Computed values

* Fe-Ir compound Fe7Ir [Im-3m]: r2SCAN net magnetization 2.50 Bohr magnetons per atom
* Ti-Fe-Al compound Ti6Fe7Al16 [Fm-3m]: r²SCAN+DMFT at 600 K with a fixed double counting, paramagnetic DMFT bandgap Eg in the PM phase 0.0 eV, DMFT instantaneous local magnetic moment 1.728 μB, DMFT persistent local moment 0.55 μB
* Mg-Pt-Cu compound Mg4PtCu [I422], compare: mixture: PBEsol against the same mixture relaxed again energy above the competing phase assemblage at the GGA-PBEsol level 15 meV/atom
* barium cadmium arsenide (Ba2CdAs2) [Cmc2_1]: r²SCAN+rVV10 bulk elastic modulus 40 GPa
* cesium barium oxide (Cs2Ba2O3) [R-3m], (0001) slab: r2SCAN ionization potential (IP) 1.45 eV
* hafnium molybdenum phosphide (HfMoP) [P-62m], (11-20) slab: r2SCAN surface energy 2.62 J m⁻²
* SiO2 [C2/m], (111) slab: r2SCAN surface energy 1.08 J m⁻²; vs experiment: SiO2 (amorphous): mean surface energy = 0.259 J/m² (296 K, surface in air, HF solution calorimetry)
* Ti-W compound TiW [Cmmm]: r2SCAN atomic volume 16.0 Å3/atom
* Sr-Ca-Pt compound SrCa3Pt [Cmmm]: r2SCAN G-modulus 12 GPa, modulus of elasticity 30 GPa
* Fe5AlSi4 [P4/mmm], (112) surface, no spin: r2SCAN surface energy 2.63 J m⁻²
* Zr-Ir-Zn compound ZrIrZn [Cmcm], (130) slab: r2SCAN surface energy 1.69 J m⁻²
* HgAsP [I2_12_12_1], (011) slab: r2SCAN surface energy 0.39 J m⁻²
* MgI2·2H2O [C2/m]: r²SCAN+rVV10 volumetric mass density 3.36 g/cm^3, decomposition energy (negative if stable) 0 meV/atom, cohesive energy (E_coh) 3.38 eV per atom
* strontium neodymium manganese oxide (Sr4NdMn5O15) [C2/m]: PBEsol+DMFT at 600 K (remark: 4f levels left out; 4f moments left out) spectral weight on magnetic ions normalised to the total at the poorer edge of the DMFT energy gap, assigned 0 if there is no gap or a broad band sets it 0.00 %, average long-lived magnetic moment of the Mn atoms from DMFT 3.10 μB
* MgCd3S4 [P-43m]: r2SCAN atomic volume 24.7 Å3/atom
* titanium zinc oxide (Ti3ZnO) [Cmcm], (131) slab: r2SCAN surface energy 2.04 J m⁻²